[PET-OMAD-S (machine-learned potential)] Al2AsSb (Pmm2, #25) (remark: without LO-TO splitting): highest Γ-point phonon frequency = 351 1/cm
[HSE06] SnGe4C (I-4m2, #119), 3 GPa: volume = 19.8 Å3/atom